Calculated properties

Formula, Space group, Case, Method, Remark, Result
alpha-aluminum oxide, R-3c, "native Al interstitial, net spin 0 μB at charge +3 and 1 μB at charge +2", HISS, "one charge is never the lowest (negative U); from an extrapolated curve; such barriers missed their lab check, and real ones can be far lower", "classical activation energy for electron capture at charge +3, from the CC diagram 0.22 eV; Marcus barrier for electron capture in charge state +3 0.19 eV; Marcus-theory energy barrier to hole capture, initial charge +2 1.41 eV"
4H-silicon carbide, -, "Mg–B complex (Mg_Si–B_Si), on the quasi-cubic site of Si and the quasi-cubic site of Si, net spin 2 μB at charge -1 and 1 μB at charge -2", HISS, "the spin is unsure; from an extrapolated curve; such barriers missed their lab check, and real ones can be far lower", "classical activation energy for electron capture at charge -1, from the CC diagram 1.83 eV; height of the crossing point above the initial-state minimum in the configuration coordinate diagram, hole capture at q = -2 0.57 eV"
silicon, -, "Cr–Zn complex (Cr_i–Zn_Si), net spin 3 μB at charge +1 and 4 μB at charge 0", DD-r2SCAN, "from an extrapolated curve; such barriers missed their lab check, and real ones can be far lower", "classical activation energy for electron capture at charge +1, from the CC diagram 1.19 eV"
HfZrO4, Pc, "Y on Zr's site next to a vacancy of O, on the O site with 1 Hf + 2 Zr neighbours at a mean 2.11 Å, net spin 1 μB at charge 0 and 0 μB at charge -1, in a metastable form at charge -1", r2SCAN meta-GGA, "the pair isn't bound at some charges; the host also self-traps holes; such barriers missed their lab check, and real ones can be far lower", "height of the crossing point above the initial-state minimum in the configuration coordinate diagram, hole capture at q = -1 2.47 eV"
baddeleyite-type hafnia, -, "Si–Si complex (Si_Hf–Si_Hf), net spin 1 μB at charge +1 and 0 μB at charge 0", DD-r2SCAN, "the host also self-traps holes; from an extrapolated curve; such barriers missed their lab check, and real ones can be far lower", "height of the crossing point above the initial-state minimum in the configuration coordinate diagram, hole capture at q = 0 0.00 eV; Marcus-theory energy barrier to hole capture, initial charge 0 0.01 eV"
germanium, -, "S–C complex (S_Ge–C_Ge), net spin 1 μB at charge +1 and 0 μB at charge 0", HISS, "from an extrapolated curve; such barriers missed their lab check, and real ones can be far lower", "height of the crossing point above the initial-state minimum in the configuration coordinate diagram, hole capture at q = 0 0.28 eV"
hafnon (hafnium orthosilicate), -, "substitutional N on the O site, net spin 1 μB at charge +2 and 0 μB at charge +1, in a metastable form at charge +2", HISS, "one charge is never the lowest (negative U); the same atoms are lower as another defect; the spin is unsure; such barriers missed their lab check, and real ones can be far lower", "height of the crossing point above the initial-state minimum in the configuration coordinate diagram, hole capture at q = +1 0.00 eV; Marcus-theory energy barrier to hole capture, initial charge +1 0.00 eV"
monoclinic zirconium dioxide, P21/c, "substitutional Ta on the Zr site, net spin 0 μB at charge +1 and 1 μB at charge 0", DD-r2SCAN, "from an extrapolated curve; such barriers missed their lab check, and real ones can be far lower", "classical activation energy for electron capture at charge +1, from the CC diagram 0.02 eV"
β-Ga2O3, C2/m, "Zr on Ga's site next to a vacancy of O, on the Ga site with 6 O neighbours at a mean 2.00 Å and the O site with 4 Ga neighbours at a mean 2.01 Å, net spin 1 μB at charge +2 and 0 μB at charge +1, in a metastable form at charge +2 and +1", r2SCAN meta-GGA, "one charge is never the lowest (negative U); the pair isn't bound at some charges; such barriers missed their lab check, and real ones can be far lower", "classical activation energy for electron capture at charge +2, from the CC diagram 0.06 eV; Marcus barrier for electron capture in charge state +2 0.05 eV"
gallium(III) arsenide, -, "vacancy–Te complex (Va_Ga–Te_As), net spin 2 μB at charge 0 and 1 μB at charge -1", DD-r2SCAN, "from an extrapolated curve; such barriers missed their lab check, and real ones can be far lower", "classical activation energy for electron capture at charge 0, from the CC diagram 0.90 eV; Marcus barrier for electron capture in charge state 0 1.36 eV; height of the crossing point above the initial-state minimum in the configuration coordinate diagram, hole capture at q = -1 0.13 eV; Marcus-theory energy barrier to hole capture, initial charge -1 0.06 eV"
tetragonal STO, -, "substitutional Cr on the Ti site, net spin 2 μB at charge 0 and 3 μB at charge -1", r2SCAN meta-GGA, "the carrier changes its orbital on the way; depends on the cell's size; may include a distortion of the host itself; from an extrapolated curve; such barriers missed their lab check, and real ones can be far lower", "height of the crossing point above the initial-state minimum in the configuration coordinate diagram, hole capture at q = -1 0.00 eV"
β-Si3N4, P63/m, "C on N's site next to a vacancy of N, on the N site with 3 Si neighbours at a mean 1.73 Å and the N site with 3 Si neighbours at a mean 1.74 Å, net spin 1 μB at charge +1 and 0 μB at charge 0, in a metastable form at charge +1", DD-r2SCAN, "one charge is never the lowest (negative U); one vibration describes it poorly; such barriers missed their lab check, and real ones can be far lower", "height of the crossing point above the initial-state minimum in the configuration coordinate diagram, hole capture at q = 0 0.17 eV; Marcus-theory energy barrier to hole capture, initial charge 0 0.06 eV"